- Ni4FeGeO8 in R3m: r2SCAN+U maximum on-site magnetic moment 3.74 μB, magnetization 0.16 T, abs(P(E_F)) 100 %, energy of the lowest non-ferromagnetic order relative to the ferromagnetic state -89 meV per magnetic atom